We ran HSEsol on the (100) Al2 La3 Sn2 surface (space group Immm) (t_film = 11.0 Å) (remark: doubtful: it includes the strain energy of another functional's geometry) and found that its surface energy per unit area is 1.16 J/m^2.
When the (100) surface of LaRh2P2 (space group P4/nmm) (6.2 Å film) is calculated with HISS, the density of states within about 0.2 eV of the Fermi energy is 0.296 states/eV per atom.
We ran PET-OMAD-S (machine-learned potential) on Cd1 Mg1 S3 Zn1 (space group Pm) and found that its atomic volume is 22.1 Å^3/atom.
We ran r2SCAN+SOC on mercury replacing cadmium (Hg_{Cd}) in Cd1 Cu2 Ge1 S1 Se3 (space group P1) (site fraction 1/5) (remark: doubtful: it includes the strain energy of another functional's geometry) and found that its energy of substitution is 0.94 eV.
When a neutral vacancy on the indium sublattice (V_{In}) (site 2 of 3) in Ag6 Ca1 In6 (space group C2/m) (26-atom supercell, referenced to the pure elements) is calculated with PET-OMAD-S (machine-learned potential), the ΔEf is 1.11 eV.
When a neutral vacancy on the zirconium sublattice (V_{Zr}) in Au1 Ti1 Zr2 (space group P4/mmm) (32 atoms/cell) is calculated with SG4, the density of states within about 0.4 eV of the Fermi energy is 0.902 states/eV per atom.
We ran MACE-MPA-0 (machine-learned potential) on Fe6 Ni2 Pd1 Pt1 (space group P4mm) and found that its bulk elastic modulus is 161 GPa.
When cobalt replacing calcium (Co_{Ca}) in monoclinic CaGe2O5 (site fraction 1/4) is calculated with r2SCAN, the M_tot per cell is 3 μB and the largest on-site spin moment is 2.643 μB.
We ran MACE-MPA-0 (machine-learned potential) on B2 Ca1 Ga2 O7 (space group R-3c) and found that its atomic volume is 14.2 Å^3/atom.
When Ga2 In5 Sb7 (space group F222) is calculated with r2SCAN, the a is 3.194 Å, the b-axis lattice constant is 8.121 Å and the cell length c is 57.02 Å.
We ran r2SCAN on Pd3Nb6S16Br2 (space group P1) (middle pair) and found that its density of states within about 0.4 eV of the Fermi energy is 0.214 states/eV per atom.
When La3 Mn1 Ru5 Sb6 (space group P2) (long dopant–dopant distance) is calculated with AM05, the density of states within about 0.4 eV of the Fermi energy is 0.761 states/eV per atom, the spin polarization near EF is -12.46 %, the M_tot per cell is 5.998 μB and the largest on-site spin moment is 3.406 μB.
We ran HSE06 on manganese replacing aluminum (Mn_{Al}) (site 1 of 2) in D022 VAl3 (3.7% Mn doping) and found that its spin polarization near EF is -62.28 %, its M_tot per cell is 6.425 μB and its largest on-site spin moment is 4.080 μB.
We ran HSE06 on bismuth replacing mercury (Bi_{Hg}) (site 1 of 2) in Ag1 B1 Hg2 Se4 (space group I-4) (site fraction 1/8) (remark: doubtful: it includes the strain energy of another functional's geometry) and found that its energy of substitution is 1.40 eV.
We ran r2SCAN+SOC on Ag7 Cu3 (space group P4mm) (remark: doubtful: it includes the strain energy of another functional's geometry) and found that its ΔEf is 0.06 eV atom⁻¹.
We ran r2SCAN on the (101) Ag1 Hf2 Zn2 surface (space group P4/mbm) (t_film = 10.2 Å) and found that its work function φ is 3.80 eV.
We ran rVV10 on neutral antisite sulfur on the selenium sublattice (S_{Se}) (site 3 of 3) in Hf3 S5 Se3 Zr1 (space group P3m1) (36 atoms/cell) and found that its computed widest band gap in the vicinity of the Fermi level is 0.350 eV and its computed HOMO-LUMO energy gap ΔEHL is 0.350 eV.
We ran PET-OMAD-S (machine-learned potential) on a neutral Y vacancy (site 2 of 2) in Y4SnC2Bi (space group P-6m2) (32-atom cell, from the pure elements) and found that its ΔEf is 4.68 eV.
We ran r2SCAN on the (11-20) Hg3 S2 Se1 surface (space group P3m1) (t_film = 8.4 Å) (remark: doubtful: the cells may differ in a second way, such as a distortion that only some of them made, so their differences needn't come from the stated change) and found that its valence band maximum below the vacuum level is 5.68 eV.
We ran MS0 on Al3 Fe2 Mn1 (space group P2/m) and found that its net spin moment is 0.49 Bohr magnetons per atom.
When Al3 Co1 Ta2 (space group P63/mmc) is calculated with SG4, the computed bandgap is 0.00 eV.
We ran r2SCAN on a neutral vacancy on the selenium sublattice (V_{Se}) (site 2 of 4) in Hf2 Se4 Ta1 Te2 (space group P3m1) (36-atom supercell, referenced to the pure elements) (remark: doubtful: it includes the strain energy of another functional's geometry) and found that its ΔEf is 4.14 eV.
We ran r2SCAN on Br4 Cl1 Cs2 Ge1 I1 (space group I4mm) and found that its CBM effective mass is 0.40 m_0.
We ran SCAN+rVV10 on Te substituting for Sb (next to 4 In) in In5AlP3Sb3 (space group Cm) (1 in 9) (remark: doubtful: it includes the strain energy of another functional's geometry) and found that its energy of substitution is -0.08 eV.